With r2SCAN+rVV10, we obtain for Ge–Si–Te glass (36 at.% Ge, 31 at.% Si and 33 at.% Te) (remark: a learned potential made the glass) a ρ of 4.691 g/cm³, a Young modulus of 46.421 GPa, an average coordination number of 3.353, an average bond length d<sub>avg</sub> of 2.517 Å and a ΔE<sub>form</sub> of 0.115 eV/atom. Calculations on Ge–As–Te–Se glass (19 at.% Ge, 14 at.% As, 32.2 at.% Te and 34.8 at.% Se) with r2SCAN+D3 (remark: a learned potential made the glass) yield an energy of formation per atom of -0.032 eV/atom. Calculations on a Ge substitutional on Al in AlMgO glass (atomic ratio Al:Mg:O = 28.6:14.3:57.1) with HSE06 (remark: this method missed its lab check; a learned potential made the glass) yield a standard deviation over sites of the vertical charge transition level above the VBM, charge 0 to +1 of 0.54 eV and a standard deviation over sites of the vertical charge transition level above the VBM, charge -1 to 0 of 0.33 eV. With r2SCAN+rVV10, we obtain for amorphous Ge48Se38Te14 (remark: a learned potential made the glass) a mean Born effective charge (BEC) on germanium atoms of 2.16 e, a mean Born effective charge (BEC) on selenium atoms of -2.10 e and a mean Born effective charge (BEC) on tellurium atoms of -1.80 e.